Calculated properties

1. amorphous In-Ga-Zn oxide (In:Ga:Zn = 2:3:1), O atom (bonded to 2 In and 2 Zn at 2.00 to 2.21 Å), defect-free, quenched sample 5: r2SCAN with semicore states (remark: such values missed their lab check; a learned potential made the glass) quadrupole coupling C_Q of ¹⁷O 2.05 MHz
2. W [Pm-3n], A15 structure, in tension along [100], other stresses relaxed: r²SCAN strain energy (at 1% tensile strain) 2.8 meV/atom, strain energy (at 2.5% tensile strain) 16.8 meV/atom, strain energy (at 5% tensile strain) 63.2 meV/atom, strain energy (at 7.5% tensile strain) 132.4 meV/atom, strain energy (at 10% tensile strain) 217.9 meV/atom, strain energy (at 12.5% tensile strain) 312.5 meV/atom
3. AgCl(s) [Fm-3m], etch reaction AgCl(s) + PMe3(g) → AgCl(PMe3)(g): RPBE//r2SCAN+rVV10 (remark: only r2SCAN+rVV10 has a lab check's verdict) overall reaction energy per atom removed -0.60 eV
4. a-InGaZnO (In:Ga:Zn = 10:1:1), O atom (bonded to 4 In; 2.61 Å from the defect) at interstitial H (charge +1; as a hydroxyl; nearest metals In at 2.5 Å, In at 2.6 Å, In at 2.6 Å, In at 2.8 Å and In at 3.1 Å): r²SCAN (remark: such values missed their lab check; a learned potential made the glass; includes a lasting rearrangement of the glass) quadrupole coupling C_Q of ¹⁷O -3.56 MHz, field-gradient asymmetry η 0.83
5. acetic acid adsorbed on bare zinc-blende ZnS(110), coverage 0.82 per nm², intact: r2SCAN+rVV10 shortest bond from adsorbate O to surface Zn 2.04 Å, shortest hydrogen bond (O-H···S, from the adsorbate's H to the acceptor) 2.31 Å, largest change in C-O bond length on adsorption -0.039 Å, largest change in O-H bond length on adsorption 0.019 Å, largest change in C-C bond length on adsorption -0.011 Å
6. initially clean beta-Si3N4(10-10) after adsorption of 2.3 × 10¹⁴ HBr molecules/cm², 1.32 nm² cell: r2SCAN+rVV10 (remark: a rebuilt layer, which a real surface needn't reach; from a provisional projection) mean ICOHP of the intact back bonds to N before the modification (surface Si bonded to 1 Br of the added atoms) -9.75 eV, mean ICOHP of the intact back bonds to N after the modification (surface Si bonded to 1 Br of the added atoms) -8.06 eV
7. gaseous Ta(CH3S)I4: ωB97X-D3(BJ) dipole moment 1.86 D
8. adsorbed Pt(CH3)2(CO)2 on Pt(111): rev-vdW-DF2 zero-point energy change on adsorption 0.02 eV, net Bader charge on the adsorbate 0.08 e, work function change on adsorption (one adsorbate per 1.29 nm²) -0.21 eV, highest harmonic wavenumber of the adsorbate 3084 cm-1
9. cleavage of SiH2Cl2* into SiHCl2* and H* on CsCl-structured RuSi(110) with Ru/Si termination and 14.4 preadsorbed Si per nm², 0.97 nm² cell: harmonic transition-state theory on rev-vdW-DF2 (remark: this method missed its lab check on clean surfaces' barriers) log10 of the forward rate constant in s⁻¹ (200 °C) 5.1, log10 of the forward rate constant in s⁻¹ (300 °C) 6.3, log10 of the forward rate constant in s⁻¹ (400 °C) 7.2, log10 of the reaction probability per collision from the gas (300 °C) -6.4
10. bare monoclinic ZrO2(-111), etch step *ZrBr + HBr(g) → *ZrBr-Br + H (on 1 O), where Br is shared with Zr (HBr splitting its H-Br bond; once the site has reacted with 1 HBr), 1.33 nm² cell: r2SCAN+rVV10 (remark: the saddle covers only a later part of the step) zero-point correction to the activation barrier (from an intermediate) 0.00 eV, zero-point correction to the transition-state energy (relative to the separated reactants) 0.02 eV
11. Nb3Al [Pm-3n], free-standing 0.2 nm thick (100) film, 1 atomic layer, both faces Al/Nb-terminated, 300 K, current along the more conductive in-plane <100> axis: r²SCAN (remark: not checked against measurements; magnetic here, unlike the bulk, perhaps spuriously; functionals differ widely on its moments; another spin state competes) ballistic conductance per width (Fermi level shifted by -0.2 eV) 2.29 G₀/nm, ballistic conductance per width (Fermi level shifted by -0.1 eV) 2.50 G₀/nm, ballistic conductance per width (Fermi level shifted by +0.1 eV) 2.89 G₀/nm, ballistic conductance per width (Fermi level shifted by +0.2 eV) 3.04 G₀/nm
12. bare cubic TaN(100), distorted, N atom (in C12H30N4W; bonded to 2 C and W) of reacted W(NtBu)2(NMe2)2 (split into C10H24N3W (on N and Ta) and C2H6N (on Ta)), coverage 0.65 per nm²: r2SCAN ΔSCF on r2SCAN+rVV10 geometries (remark: not checked against measurements; the thin slab distorts; the surface is metastable, as it has a lower form; the slab is probably too thin, so it may be 0.4 eV off; other products may be lower) initial-state part of the N 1s shift (relative to N bonded to 2 C and W in gaseous W(NtBu)2(NMe2)2, after adding the adsorbate-free surface's work function) 0.56 eV